Pb2V (space group P6222) was studied in r²SCAN (remark: not the ground state), where its theoretical VBM–CBM gap equals 0.00 eV.

CrUBa2O6 (space group P4/mmm) (P4/mmm atomic arrangement with 33% mixed pairs) was studied in r²SCAN, where its theoretical VBM–CBM gap equals 0.81 eV.

Na2O (space group Pnma) was studied in HSE, where its theoretical VBM–CBM gap equals 3.52 eV.

Within GGA-PBEsol, ScCd2CuTe4 (space group C2) is found to have a theoretical VBM–CBM gap of 1.28 eV.

NbIrAgAl (space group P42/mmc) was studied in HSE, where its theoretical VBM–CBM gap equals 0.00 eV.

Within HSE, CrPt2Cd (space group P4/mmm) (+2.4% uniaxial strain along [110], other dimensions held) is found to have a theoretical VBM–CBM gap of 0.00 eV.

Within AK13, ordered BiSbSe1.5Te1.5 (space group R-3m) (R-3m atomic arrangement with 20% mixed pairs) is found to have a theoretical VBM–CBM gap of 0.47 eV.

Within HSE, AgNiI4 (space group C2) (+1.5% shear strain between [010] and [100]) is found to have a theoretical VBM–CBM gap of 0.82 eV.

Zn4FeTi5 (space group P4/mmm) (in the unit cell of Zr5FeZn4) was studied in PBEsol+DMFT, where its theoretical VBM–CBM gap equals 0.00 eV.

Within HISS+SOC, InAsS4 (space group I-4) is found to have a theoretical VBM–CBM gap of 3.73 eV.

ordered Sn0.625Ge0.375O (space group I4mm) (in the unit cell of Pb5Ge3O8) was studied in HSE, where its theoretical VBM–CBM gap equals 1.69 eV.

ZrMg2GeO6 (space group R3) was studied in RS-DDH, where its theoretical VBM–CBM gap equals 6.61 eV.

Within HSE, Ag3Mg4Ge (space group R-3m) is found to have a theoretical VBM–CBM gap of 0.00 eV.

HfZnLaAs3 (space group P21/m) (uniaxial [001] strain of +2.4%, laterally clamped) was studied in HSE, where its theoretical VBM–CBM gap equals 0.00 eV.

In2YLaO6 (space group P4/mmm) was studied in HSE, where its theoretical VBM–CBM gap equals 3.02 eV.

Within r²SCAN, Cd2SO4 (space group P2/c) is found to have a theoretical VBM–CBM gap of 2.05 eV.

TiNiAl6 (space group C2/m) (at 5 GPa) was studied in r²SCAN, where its theoretical VBM–CBM gap equals 0.00 eV.

ordered Li0.5Na0.5AlSe2 (space group I-42m) was studied in HSE, where its theoretical VBM–CBM gap equals 2.85 eV.

Within HSE, HfO2 (space group P42/nmc) (uniaxial [110] strain of +1.6%, laterally clamped) is found to have a theoretical VBM–CBM gap of 6.23 eV. Measurements on unstrained HfO2 (phase not stated) find a band gap of 5.8 eV (approximate).

Within DD-r2SCANH, Hf2La2O7 (space group C2/m) is found to have a theoretical VBM–CBM gap of 6.74 eV. Experimentally, Hf2La2O7 (Fd-3m) has a band gap of 5.6 eV (film, photoconductivity).

LaY3Si4 (space group Cm) (Cm order with 44% unlike pairs) was studied in HSE, where its theoretical VBM–CBM gap equals 0.00 eV.

Within LDA (VWN), GaNi2Co (space group P4/mmm) ((001) plane strained biaxially by -3%) is found to have a theoretical VBM–CBM gap of 0.00 eV.

Within BEEF-vdW, Pt4Zr2HfGe4 (space group Immm) is found to have a theoretical VBM–CBM gap of 0.00 eV.

Within r²SCAN, Mn4Y3Ge4 (space group Immm) is found to have a theoretical VBM–CBM gap of 0.00 eV.

ZnKRbTe (space group F-43m) was studied in GGA-PBEsol, where its theoretical VBM–CBM gap equals 1.69 eV.

BiIn2Te (space group P4/mmm) was studied in r²SCAN, where its theoretical VBM–CBM gap equals 0.00 eV.

CoPd3 (space group P4/nmm) was studied in MS0, where its theoretical VBM–CBM gap equals 0.00 eV.

Within r²SCAN, In3YB4O12 (space group R32) (P = 16 GPa) is found to have a theoretical VBM–CBM gap of 4.73 eV.

SnGe3 (space group R3m) was studied in rSCAN, where its theoretical VBM–CBM gap equals 0.00 eV.

ordered In0.375Ga0.5Al0.125As (space group Pm) was studied in GW (G₀W₀@r2SCAN), where its theoretical VBM–CBM gap equals 0.76 eV.

Zn3Sb2 (space group P-3m1) was studied in HSE, where its theoretical VBM–CBM gap equals 0.00 eV.

Ag6SbPTe6 (space group R3m) was studied in PBE0@PBE, where its theoretical VBM–CBM gap equals 1.61 eV.